DFT results

crystal & symmetry & method & volumetric mass density [g cm⁻³] & experimental value \\
\hline
Ba4Cr2US9 & P321 & r²SCAN+rVV10 & 4.97 & - \\
HfCoPt6 & P4/mmm & DFT (r2SCAN) & 19 & - \\
Y7IrS5 & Cmc2_1 & DFT (r2SCAN) & 5.52 & - \\
SrMg2In3 & P6_3/mmc & DFT (r2SCAN) & 4.97 & - \\
BaIrO3 & C2/c & DFT (r2SCAN) & 9.15 & density 9.17 g/cm³ (6H, crystallographic density) \\
Mn3Fe(PO4)6 & R3 & r²SCAN+U & 3.23 & - \\
SrIr & R-3m & r²SCAN+rVV10 & 7.07 & - \\
MgTi & Cmme & DFT (r2SCAN) & 3.08 & - \\
C4H15NO12Si5 & P2_1 & r²SCAN+rVV10 & 1.96 & - \\
CoPd5 & R32 & DFT (r2SCAN) & 11.2 & - \\
Bi25FeO40 & P23 & r²SCAN+U & 9.12 & - \\
RbTiBr3 & P-1 & r²SCAN+U+rVV10 & 4.02 & - \\